DFT results

cubic BaF₂(111) on hexagonal BaAgSb(0001) by r2SCAN+rVV10 => interfacial work of separation 0.30 J/m², minimum atom–atom distance between film and substrate 2.67 Å, dipole potential step across the interface 0.16 eV
orthorhombic PtGe₂(110) on orthorhombic ZrO₂(110) by r2SCAN+rVV10 (remark: this method failed a lab check: work of separation) => interfacial work of separation 0.94 J/m²